Computed values

DD-r2SCAN + one-dimensional multiphonon theory with HSE06 coupling run on rock-salt magnesia, Cu_Mg, spin magnetic moments of 1 and 0 μB in charge states 0 and -1, respectively (remark: such values missed their lab check badly, and real capture can be far faster) finished: σ_n (direct multiphonon, 300 K, q = 0) = 5.7e-20 cm²
RPBE//rev-vdW-DF2 run on the reaction Al(N(CH3)2)I2* → AlI2* + N(CH3)2* on Al/Cu-terminated θ-CuAl2(101) finished: activation energy from the adsorbed reactant = 0.53 eV, transition-state energy relative to the gas-phase reactant = -0.42 eV
rev-vdW-DF2 run on bare Ag(111), ordered monolayer of the thiol C11H24OS (R-SH → RS* + ½ H2, R = 11-hydroxyundecyl), 5.56 molecules per nm², 2 per cell (remark: without the metal adatoms that real thiolates bind) finished: number of gauche defects in the tails = 0 per cell, mean molecule–substrate bond count = 3 per molecule, mean molecule–substrate sulfur–silver bond distance = 2.64 angstrom
HSE06-D3(BJ)//r2SCAN+rVV10 run on otherwise clean GaN(10-10), with one Si atom in the nearest like top site that isn't bonded to the site, reaction CH3* + H* → CH4(g) (recombinative desorption) at two bonded surface atoms (Ga-CH3 and N-H), 1.32 nm² cell (remark: r2SCAN+rVV10 missed its lab check on barriers) finished: energy barrier = 2.44 eV, reverse activation energy from the adsorbed products = 1.00 eV
RPBE run on hexagonal cobalt (Co) [P63/mmc], C_i, FM order, most stable configuration, 6 Co around C, C from CH4 decomposition with H2 evolution (remark: this method missed its lab check on heats of solution) finished: energy of solution ΔE_sol (ZPE not included) = 2.19 eV, solution energy E_sol including zero-point energy = 1.66 eV
r2SCAN+rVV10//rev-vdW-DF2 run on reaction TiF2* → TiF* + F* on Al-terminated γ-TiAl(110) precovered with 17.5 Al per nm², lateral cell area: 1.37 nm² (remark: the same calculation in rev-vdW-DF2 missed its lab check on clean surfaces' barriers; the slab's lower magnetic state isn't used) finished: activation energy from the adsorbed reactant = 0.65 eV, transition-state energy relative to the separately adsorbed products = 0.54 eV, coverage-induced shift of the transition-state energy from its clean-surface value, both relative to the gas phase = -0.24 eV
collision-limit rate theory on ωB97M-V//ωB97X-D3(BJ) run on gas-phase abstraction SiH(N(CH3)2)3 + Br → Si(N(CH3)2)3 + HBr (remark: no saddle was found, and the real rate may be far lower) finished: upper limit to log₁₀ k at 100 °C (high-pressure limit, k in cm³ molecule⁻¹ s⁻¹) = -13.2, upper limit to log₁₀ k at 200 °C (high-pressure limit, k in cm³ molecule⁻¹ s⁻¹) = -12.0, upper limit to log₁₀ k at 300 °C (high-pressure limit, k in cm³ molecule⁻¹ s⁻¹) = -11.1, upper limit to log₁₀ k at 400 °C (high-pressure limit, k in cm³ molecule⁻¹ s⁻¹) = -10.5
r2SCAN run on amorphous In2O3, O atom (bonded to 4 In; to 3 In without the defect; 3.74 Å from the defect) at interstitial H (charge -1; as a hydroxyl; nearest metals In at 2.6 Å, In at 2.7 Å, In at 2.9 Å, In at 3.2 Å and In at 3.2 Å) (remark: not checked against measurements; a learned potential made the glass; metals trap two of the electrons, and in HSE06 such forms are almost never as stable as charge +1; includes a lasting rearrangement of the glass; without the cell's charged background, about 0.2 eV higher per unit of positive charge; with the core hole its sign may differ) finished: initial-state ΔBE(O 1s) vs. the O mean in the defect-free film = -0.21 eV, defect-induced initial-state shift in the O 1s binding energy of the same atom = 0.42 eV
RPBE ΔSCF on r2SCAN+rVV10 geometries run on adsorbate-free Pt (111) facet, C atom (in C4H10AlO; bonded to 3 H and C; one of 2 alike) of the adsorbed product of the step AlMe2(OiPr) → AlMe(OiPr)* + Me*, 0.94 nm⁻² coverage (remark: not checked against measurements; the program warned about the relaxation's electronic state; the product may have lower forms) finished: core-level C 1s binding-energy shift (relative to C bonded to 3 H and C in gaseous AlMe2(OiPr), after adding the adsorbate-free surface's work function) = -0.68 eV
PBEsol on r2SCAN geometries run on ZrN [Fm-3m], In migration by the vacancy mechanism, on N's site, paired with a vacancy of N (remark: not checked against measurements; activation energies built on it missed their lab check) finished: migration barrier in all three dimensions = 3.17 eV, highest saddle-point energy for solute jumps, relative to the most stable solute–vacancy pair = 2.33 eV
r2SCAN run on amorphous indium-gallium oxide (1:5 In:Ga), O atom (bonded to 3 Ga; 3.10 Å from the defect) at an O vacancy holding one H (charge -1; as H on metal; the missing O was bonded to 3 Ga; nearest metals Ga at 1.6 Å, Ga at 1.8 Å, Ga at 2.5 Å, Ga at 3.4 Å and Ga at 3.6 Å) (remark: not checked against measurements; a learned potential made the glass; metals trap two of the electrons, and in HSE06 such forms are almost never as stable as charge +1; without the cell's charged background, about 0.2 eV higher per unit of positive charge; with the core hole its sign may differ) finished: initial-state ΔBE(O 1s) vs. the O mean in the defect-free film = 0.30 eV, defect-induced initial-state shift in the O 1s binding energy of the same atom = 0.00 eV
r2SCAN+rVV10 run on bare (0001)-oriented Ru, band of the C-H stretch of CH3 bonded to N (the lower in wavenumber of 2 such; 2 modes per cell) at the reacting site before the step SiMe3* → SiMe2* + Me* (earlier: SiMe3(NMe2) dissociates at its bond to NMe2), A_cell = 1.0 nm² (remark: such values missed their lab check in r2SCAN+rVV10) finished: harmonic vibrational frequency of the band's lowest mode = 2813 1/cm, highest harmonic normal-mode frequency within the band = 2819 1/cm
harmonic transition-state theory on RPBE//rev-vdW-DF2 run on reaction Rh(Me-amd)(CO)2* → Rh(CO)2* + Me-amd* on Rh(111) precovered with 10.2 O per nm², 1.57 nm² cell, Me-amd: N,N'-dimethylacetamidinate (remark: DFT didn't follow the whole path; may be too fast, as any rise to the separated fragments isn't counted) finished: log₁₀ of the reaction probability per gas-surface collision at 300 °C, without blocking by the layer = -27.6
r2SCAN+rVV10 run on β-Si3N4(0001) with 6.0 NH2 and 6.0 NH per nm², band of the antisymmetric C-H stretch of CH3 bonded to N (the lower in wavenumber of 2 such; 2 modes per cell) at the reacting site after the step N-Hf(NH2)(NMe2)2* + NH3 → N-Hf(NH2)2(NMe2)* + HNMe2 (earlier: Hf(NMe2)4 binds at N-H and loses NMe2 as HNMe2, then NH3 replaces the grafted group's NMe2 with NH2, releasing HNMe2), 1.5 nm² cell (remark: the product may have lower forms) finished: mean bond length ⟨r⟩ of the stretching bonds = 1.103 angstrom, k_∥ (Cartesian, interatomic, along the bond) = 26.6 eV/Å²
HSE06 run on HfZrO4 [Pc], La on Zr's site next to Ta on Hf's site, polar orthorhombic phase, Hf and Zr in alternate (001) planes, charge +1, spin 1/2, about C1 symmetry, nucleus: Hf with 7 O at 2.02 to 2.28 Å, 4.02 Å from the atom with the most spin (remark: a lower, rearranged state exists) finished: local spin population from Voronoi analysis = 0.008 electrons, integrated p spin density inside the atomic PAW sphere = 0.003 electrons, atomic d spin population ρ_d (PAW sphere) = 0.003 electrons
r2SCAN run on amorphous In-Ga oxide (In:Ga = 3:1), O atom (bonded to 4 In; 2.48 Å from the defect) at an O vacancy (charge +2; the missing O was bonded to 4 In; nearest metals In at 2.2 Å, In at 2.4 Å, In at 2.7 Å, In at 2.7 Å and In at 3.3 Å) (remark: such values missed their lab check; a learned potential made the glass; includes a lasting rearrangement of the glass) finished: ¹⁷O C_Q = 1.57 MHz, asymmetry η_Q of the quadrupole coupling tensor = 0.65